Computed values

At the PET-MAD, in a cluster expansion on structures that the potential relaxed and DFT didn't level, Cd₅Au₂Ti₂ (space group I4/mmm, No. 139) (pair: Au Cd) (remark: or higher) shows a complete disordering temperature (MLIP-based cluster expansion) of 4000 K.

At the r²SCAN level, In₂Cd₂Mg₄Te (space group I4/mmm, No. 139) shows a bandwidth of hyperbolic dispersion of 0.00 eV, a chroma √(a*² + b*²) of 3, a lightness L* of 93, an a* (redness/greenness) of -2, a yellowness (b*) of 3 and a minimum plasma energy over polarizations of 4.38 eV.